Calculated properties

- monoclinic CuGaOS (#14): DFT (PBEsol) heat of formation -0.97 eV per atom